## TlCdInI3Br3 (P1)
r²SCAN+rVV10 results
mixing enthalpy with respect to P312 TlCdInBr6 and P312 TlCdInI6: -2.599 meV atom⁻¹